{"formula": "cubic zirconium mononitride", "sg": "Fm-3m", "case": "under (110)[1-10] shear, all other stress components relaxed", "xc": "DFT-PBEsol", "remark": "past the first instability in r2SCAN", "τ_true at shear strain γ = 14% [GPa]": 26.6, "τ_true at shear strain γ = 17.5% [GPa]": 27.9, "τ_true at shear strain γ = 21% [GPa]": 27.7, "τ_true at shear strain γ = 24.5% [GPa]": 26.5}
{"formula": "gallium(III) nitride", "sg": "P63mc", "case": "ordered alloy with In substituting for 1 of 4 Ga atoms, B4 (wurtzite) lattice, electrically neutral P3m1 cell of Ga3InN4, layered ordering with all-In (0001) planes, [-12-10] shear deformation on (10-10), all other stresses held at zero", "xc": "DFT-r2SCAN", "τ_true at shear strain γ = 1.4% [GPa]": 1.30, "τ_true at shear strain γ = 3.5% [GPa]": 3.23, "τ_true at shear strain γ = 7% [GPa]": 6.31, "τ_true at shear strain γ = 10.5% [GPa]": 9.12, "τ_true at shear strain γ = 14% [GPa]": 11.5, "τ_true at shear strain γ = 17.5% [GPa]": 13.5}
{"formula": "hexagonal molybdenum(IV) sulfide", "sg": "P63/mmc", "case": "2H structure, (0001)[1-100] shear strain applied, other strain components free to relax", "xc": "r²SCAN+rVV10", "τ_true at shear strain γ = 5.7% [GPa]": 0.56, "τ_true at shear strain γ = 6.1% [GPa]": 0.54, "τ_true at shear strain γ = 7% [GPa]": 0.43}
{"formula": "indium(III) phosphide", "sg": "F-43m", "case": "ordered alloy with Al substituting for 1 of 8 In atoms, neutral In7AlP8 supercell, space group F-43m, (111)[11-2] shear, all other stress components relaxed", "xc": "DFT-r2SCAN", "τ_true at shear strain γ = 1.4% [GPa]": 0.39, "τ_true at shear strain γ = 3.5% [GPa]": 0.93, "τ_true at shear strain γ = 7% [GPa]": 1.75, "τ_true at shear strain γ = 10.5% [GPa]": 2.46, "τ_true at shear strain γ = 14% [GPa]": 3.05, "τ_true at shear strain γ = 17.5% [GPa]": 3.54}
{"formula": "cubic niobium mononitride", "sg": "Fm-3m", "case": "under (111)[-1-12] shear, all other stress components relaxed", "xc": "DFT-r2SCAN", "remark": "in r2SCAN the structure is unstable, or nearly so, even before it's strained", "τ_true at shear strain γ = 35% [GPa]": 23.3}
{"formula": "cubic silicon carbide", "sg": "F-43m", "case": "under (110)[001] shear, all other stress components relaxed", "xc": "DFT-r2SCAN", "τ_true at shear strain γ = 21% [GPa]": 50.3, "τ_true at shear strain γ = 24.5% [GPa]": 55.0, "τ_true at shear strain γ = 25.7% [GPa]": 55.1, "τ_true at shear strain γ = 26.2% [GPa]": 55.1, "τ_true at shear strain γ = 27.1% [GPa]": 54.5, "τ_true at shear strain γ = 28% [GPa]": 51.6}
{"formula": "cubic cobalt disilicide", "sg": "Fm-3m", "case": "fluorite, sheared on the (111) plane in the [1-10] direction, all other stresses relaxed to zero", "xc": "RPBE", "remark": "past the first instability in r2SCAN", "τ_true at shear strain γ = 14% [GPa]": 6.09, "τ_true at shear strain γ = 17.5% [GPa]": 7.46, "τ_true at shear strain γ = 21% [GPa]": 9.30, "τ_true at shear strain γ = 24.5% [GPa]": 11.4, "τ_true at shear strain γ = 28% [GPa]": 13.6, "τ_true at shear strain γ = 31.5% [GPa]": 15.7}
{"formula": "InAs", "sg": "F-43m", "case": "in shear on (111) along [-1-12], other stresses relaxed", "xc": "DFT-r2SCAN", "τ_true at shear strain γ = 1.4% [GPa]": 0.32, "τ_true at shear strain γ = 3.5% [GPa]": 0.83, "τ_true at shear strain γ = 7% [GPa]": 1.74, "τ_true at shear strain γ = 10.5% [GPa]": 2.72, "τ_true at shear strain γ = 14% [GPa]": 3.72, "τ_true at shear strain γ = 17.5% [GPa]": 4.70}